## TiCoSi (P-62m), Ge substituting for Si (next to 6 Co and 3 Ti), 16.7% Ge
PBE+rVV10L results
density of electronic states g(E) within roughly 0.4 eV on either side of the Fermi level: 0.741 states/eV per atom

## Sb<sub>4</sub>P<sub>3</sub>Cl<sub>3</sub> (Pm), S replacing Cl (site 6 of 6), 16.7% S
PBE+D3(BJ) results
density of electronic states g(E) within roughly 0.4 eV on either side of the Fermi level: 0.175 states/eV per atom

## TaWCo<sub>6</sub> (P-6m2), Ni replacing Co (site 2 of 2), under +0.75% of biaxial strain in the (0001) plane, 16.7% Ni
LAK results
density of electronic states g(E) within roughly 0.4 eV on either side of the Fermi level: 0.757 states/eV per atom

## Si<sub>3</sub>CGe<sub>2</sub> (I-4m2)
GFN1-xTB (tight binding) results
density of electronic states g(E) within roughly 0.4 eV on either side of the Fermi level: 0.079 states/eV per atom

## HfTiSi<sub>3</sub>Ge (Cm), Mg replacing Ti (site 1 of 2), 1 in 4
r2SCAN+rVV10 results
density of electronic states g(E) within roughly 0.4 eV on either side of the Fermi level: 0.224 states/eV per atom

## TaNb<sub>3</sub>S<sub>4</sub>Se<sub>4</sub> (P3m1), neutral native S interstitial, 36-atom cell
PBE+D3(BJ) results
density of electronic states g(E) within roughly 0.4 eV on either side of the Fermi level: 0.564 states/eV per atom

## rock salt tantalum(IV) carbide, B replacing C, 1 in 16
optB88-vdW results
density of electronic states g(E) within roughly 0.4 eV on either side of the Fermi level: 0.329 states/eV per atom

## silver aluminum ditelluride (AgAlTe<sub>2</sub>) (Pm), Cd replacing Ag (site 2 of 4), 1 in 8
GGA-PBE results
density of electronic states g(E) within roughly 0.4 eV on either side of the Fermi level: 0.429 states/eV per atom